Computed values

* EuPt₄Cu intermetallic (space group P6̄m2, no. 187): r2SCAN meta-GGA (remark: the magnetic order is undecided) maximum local magnetic moment 6.69 μ_B, saturation magnetisation μ_0M_s 0.72 T, abs((N_↑ − N_↓)/(N_↑ + N_↓)) at EF 48 %, ferromagnetic stabilization energy relative to the lowest competing magnetic order 3 meV per magnetic atom
* cesium silver iron telluride CsAgFeTe₂ (space group I4̄m2, no. 119): r²SCAN+rVV10 maximum local magnetic moment 3.35 μ_B, saturation magnetisation μ_0M_s 0.00 T, ferromagnetic stabilization energy relative to the lowest competing magnetic order -32 meV per magnetic atom
* rubidium titanium selenide RbTiSe₂ (space group C2/c, no. 15): r2SCAN meta-GGA (remark: the magnetic order is undecided) maximum local magnetic moment 0.79 μ_B, saturation magnetisation μ_0M_s 0.09 T, ferromagnetic stabilization energy relative to the lowest competing magnetic order -0.2 meV per magnetic atom
* CrF₃Fe₂O₃ (space group P1̄, no. 2): r²SCAN+U (remark: the magnetic order is undecided) maximum local magnetic moment 4.03 μ_B, saturation magnetisation μ_0M_s 0.34 T, ferromagnetic stabilization energy relative to the lowest competing magnetic order -86.7 meV per magnetic atom
* Mn₃NiZnGa intermetallic (space group P3m1, no. 156): DFT (PBE) maximum local magnetic moment 3.20 μ_B, saturation magnetisation μ_0M_s 0.00 T, abs((N_↑ − N_↓)/(N_↑ + N_↓)) at EF 0.0 %, ferromagnetic stabilization energy relative to the lowest competing magnetic order -42 meV per magnetic atom
* potassium tetrafluoroferrate(III) (space group Pnma, no. 62): r²SCAN+U+rVV10 maximum local magnetic moment 4.02 μ_B, saturation magnetisation μ_0M_s 0.00 T, ferromagnetic stabilization energy relative to the lowest competing magnetic order -86 meV per magnetic atom
* Bi-2212 (Bi-2212) (space group I4/mmm, no. 139): r2SCAN meta-GGA maximum local magnetic moment 0.32 μ_B, saturation magnetisation μ_0M_s 0.00 T, abs((N_↑ − N_↓)/(N_↑ + N_↓)) at EF 0.0 %, ferromagnetic stabilization energy relative to the lowest competing magnetic order -13 meV per magnetic atom
* Co₂F₃HO (space group P3̄m1, no. 164): r²SCAN+rVV10 maximum local magnetic moment 2.62 μ_B, saturation magnetisation μ_0M_s 0.00 T, ferromagnetic stabilization energy relative to the lowest competing magnetic order -12 meV per magnetic atom
* YbNi2H7 (space group P6/mmm): r2SCAN meta-GGA maximum local magnetic moment 0.32 μ_B, saturation magnetisation μ_0M_s 0.00 T, abs((N_↑ − N_↓)/(N_↑ + N_↓)) at EF 0.0 %, ferromagnetic stabilization energy relative to the lowest competing magnetic order -11 meV per magnetic atom
* CrB-type LaGa (space group Cmcm): r2SCAN meta-GGA maximum local magnetic moment 0.03 μ_B, saturation magnetisation μ_0M_s 0.02 T, abs((N_↑ − N_↓)/(N_↑ + N_↓)) at EF 42 %
* vanadium fluoride V₅F₁₈ (space group P3̄1m, no. 162): r²SCAN+U (remark: the magnetic order is undecided) maximum local magnetic moment 1.54 μ_B, saturation magnetisation μ_0M_s 0.22 T
* FrVOF3 (space group P4bm): r²SCAN+rVV10 maximum local magnetic moment 0.73 μ_B, saturation magnetisation μ_0M_s 0.00 T, ferromagnetic stabilization energy relative to the lowest competing magnetic order -13 meV per magnetic atom
* europium oxybromide (space group P4/nmm, no. 129): r2SCAN meta-GGA (remark: the magnetic order is undecided) maximum local magnetic moment 6.00 μ_B, saturation magnetisation μ_0M_s 1.08 T, abs((N_↑ − N_↓)/(N_↑ + N_↓)) at EF 100 %, ferromagnetic stabilization energy relative to the lowest competing magnetic order 0.0 meV per magnetic atom
* AgFeCrO5 (space group C2/c): r²SCAN+rVV10 maximum local magnetic moment 3.50 μ_B, saturation magnetisation μ_0M_s 0.00 T, ferromagnetic stabilization energy relative to the lowest competing magnetic order -273 meV per magnetic atom
* ordered TiTa₀.₅Nb₀.₅ (space group Cmmm, no. 65): r2SCAN meta-GGA maximum local magnetic moment 0.78 μ_B, saturation magnetisation μ_0M_s 0.35 T, abs((N_↑ − N_↓)/(N_↑ + N_↓)) at EF 24 %, ferromagnetic stabilization energy relative to the lowest competing magnetic order 9 meV per magnetic atom
* potassium iridium oxide K₄IrO₅ (space group I4, no. 79): r2SCAN meta-GGA maximum local magnetic moment 1.02 μ_B, saturation magnetisation μ_0M_s 0.00 T, ferromagnetic stabilization energy relative to the lowest competing magnetic order -9 meV per magnetic atom